Simulation summary

Compound	Space group	Functional	Result
BaPt2Ga4	Immm, orthorhombic	r2SCAN	formation energy -0.74 eV atom⁻¹
Cs2MgGeS4	Fddd, orthorhombic	r2SCAN+rVV10	electron DOS mass mde 1.2 m_0; effective conduction band density of states (300 K) 3.3e+19 cm⁻³; ΔE to next CB 0.01 eV; hole eff. mass 2.4 m_0; density-of-states mass md* for holes 2.9 m_0; Nv at 300 K 1.3e+20 cm⁻³